DFT results

[HSE06] Mg4HgPbSe4Te2 (Cm) (remark: doubtful: it includes the strain energy of another functional's geometry): energy of mixing from Mg2PbSe2Te and Mg2HgSe2Te in the Cmc21 structure = 14.72 meV/atom